crystal  symmetry  system  theory  remark  result
Rh  #225  Ga solute substituting for Rh at the 60° dislocation with Burgers vector 1/2⟨110⟩, Burgers vector 1/2⟨110⟩, line along ⟨110⟩, glide plane (111), one defect per 8.0 Å of line  GGA-PBEsol  -  distance from Ga to its nearest atom (at the core) 2.51 Å; Löwdin charge of Ga (at the core) -0.70 e; distance of its best site from the core's centre 3.0 Å; excess Voronoi volume of its best site in the clean core -2.5 %
Si  #227  substitutional Ga on the Si site at the 90° Shockley partial dislocation, Burgers vector 1/6⟨112⟩, line along ⟨110⟩, glide plane (111), core structure: glide set, with the double-period reconstruction, one defect per 15.4 Å of line  r²SCAN  -  distance from Ga to its nearest atom (in the bulk, charge -1) 2.38 Å; Löwdin charge of Ga (in the bulk, charge -1) -0.26 e
one extra Ga atom in 7% F fluorosilicate glass (SiOF)  -  charge 0, mean over cells' lowest sites  r²SCAN  this method missed its lab check; the glass is a bond-switching model  distance from Ga to its nearest atom 2.87 Å